Within r2SCAN meta-GGA, the 119Sn Mössbauer spectrum of monoclinic AuGaSn₃ in C2/c is found to have a mean isomer shift δ with respect to CaSnO₃ or SnO₂ of 2.52 mm/s.